Computed values

Within DFT-PBEsol, Ti₂MoGe₂Si₄ (#21) is found to have a formation energy of -0.56 eV per atom.
HfPdAs (#189) was studied in DFT (LDA) (remark: doubtful: it includes the strain energy of another functional's geometry), where its formation energy equals -0.84 eV per atom.
TiPdSi (#62) was studied in DFT-PBEsol, where its formation energy equals -0.93 eV per atom.
Within SCAN+rVV10, Fe₂BC₃ (#42) (remark: doubtful: it includes the strain energy of another functional's geometry) is found to have a formation energy of 0.30 eV per atom.
ZrAu₆Al (#123) was studied in DFT (LDA) (remark: doubtful: it includes the strain energy of another functional's geometry), where its formation energy equals -0.26 eV per atom.
Hf₃C₂N (#164) was studied in PET-OMat-S (machine-learned potential), where its formation energy equals -1.34 eV per atom.
CH₈N₄O₄Se (#2) was studied in MACE-MPA-0+D3(BJ) (machine-learned potential), where its formation energy equals -0.64 eV per atom.
Within DFT-PBEsol, Ca₃AlO₄F (#140) is found to have a formation energy of -3.15 eV per atom.
CoNiCu₉Al (#156) was studied in hybrid DFT (HSE06) (remark: doubtful: it includes the strain energy of another functional's geometry), where its formation energy equals 0.00 eV per atom.
Zr₂N₂BrI (#25) was studied in rev-vdW-DF2, where its formation energy equals -1.76 eV per atom.
Within vdW-DF3-opt2, CaAgSb (#187) is found to have a formation energy of -0.68 eV per atom.
Within DFT-PBEsol, K₂InAsI₆ (#146) is found to have a formation energy of -0.92 eV per atom.
PdSe2 (C2/c) was studied in RPA@r2SCAN, where its formation energy equals -0.31 eV per atom.
Within DFT-PBEsol, K₄Au₂PBi (#38) is found to have a formation energy of -0.42 eV per atom.
Within DFT (r2SCAN), SmRhP (#109) is found to have a formation energy of -1.27 eV per atom.
Within rVV10, Sn₂SbTe₂Se (#6) is found to have a formation energy of -0.16 eV per atom.